Calculated properties

H at an interstitial site in ordered Hf0.5Zr0.5O2 (P-1) (chemically ordered alloy) was studied in DD-RSH-CAM, where its nearest-neighbor H-O distance (charge state +1) equals 0.96 angstrom and its nearest-neighbor H-Hf distance (charge state -1) equals 2.03 angstrom.